Computed values

| Formula | Space group | Method | Cell parameter a [Å] | Lattice parameter c [Å] |
|---|---|---|---|---|
| Sc4Ag2CuAl | R-3m | r²SCAN | 4.773 | 23.29 |